DFT results

Formula  Case  Method  Remark  Initial-state O 1s binding-energy shift (averaged over the O other than a hydroxyl's within 4 Å of the defect, relative to the same atoms without it, mean over 32 sites) [eV]  Initial-state O 1s binding-energy shift (averaged over the O other than a hydroxyl's within 4 Å of the defect, relative to the same atoms without it, lowest of 32 sites) [eV]  Initial-state O 1s binding-energy shift (averaged over the O other than a hydroxyl's within 4 Å of the defect, relative to the same atoms without it, highest of 32 sites) [eV]
amorphous InGaZnO4 of low density (5.24 g/cm³)  interstitial H (charge -1; with two electrons trapped on metals)  r2SCAN  not checked against measurements; a learned potential made the glass; without the cell's charged background, about 0.2 eV higher per unit of positive charge; with the core hole its sign may differ; some sites may ionize in a larger cell; some sites aren't minima in HSE06; most sites include a lasting rearrangement of the glass; most sites are probably less stable than at charge +1  -0.10  -0.30  0.07